A surface Ru atom (bonded to 9 Ru, and to C and Zr of the adsorbate; 0.2 Å above the adsorbate-free surface's top heavy atom) beside intact adsorbed ZrCp(NMe2)3 on pristine ruthenium (0001) substrate (θ = 0.99 nm⁻²) was studied in r2SCAN+rVV10 (remark: partly dissociated, with a bond stretched by over 18%), where its smallest bond length d(Ru–Ru) equals 2.67 Å, its longest Ru–Ru bond length equals 2.79 Å, its ruthenium–carbon bond distance to the adsorbate equals 2.22 Å and its ruthenium–zirconium bond distance to the adsorbate equals 2.74 Å.